DD-PBE0 on HSE06 geometries predicts that the C_O–La_Hf complex in m-hafnium dioxide (charge 0, spin 1/2, on the O site with 4 Hf at a mean 2.20 Å, about C1 symmetry, nucleus: Hf with 6 O at 2.02 to 2.21 Å and 1 C at 2.49 Å, 2.49 Å from the atom with the most spin) (remark: the isotropic part lacks core polarization) has an isotropic ¹⁷⁷Hf hyperfine coupling a of 79.8 MHz and an axial ¹⁷⁷Hf hyperfine coupling b (A∥ = a + 2b) of 12.0 MHz.

r²SCAN on HSE06 geometries predicts that the Mg_Hf–W_Hf complex in ordered Hf0.5Zr0.5O2 (space group Pc) (polar orthorhombic phase, Hf and Zr in alternate (001) planes, charge -1, spin 1/2, about C1 symmetry, nucleus: Hf with 7 O at 2.03 to 2.26 Å, 3.81 Å from the atom with the most spin) (remark: hardly checked against measurements for such a metal; the isotropic part lacks core polarization) has an isotropic ¹⁷⁷Hf hyperfine coupling a of 3.44 MHz and an axial ¹⁷⁷Hf hyperfine coupling b (A∥ = a + 2b) of 0.35 MHz.

HSE06 predicts that the Si_Hf–Ti_Hf complex in hafnon (hafnium(IV) silicate) (charge +1, spin 1/2, about C1 symmetry, nucleus: Hf with 8 O at 2.07 to 2.48 Å, 2.16 Å from the atom with the most spin) (remark: the isotropic part lacks core polarization) has an isotropic ¹⁷⁷Hf hyperfine coupling a of -16.2 MHz and an axial ¹⁷⁷Hf hyperfine coupling b (A∥ = a + 2b) of -0.60 MHz.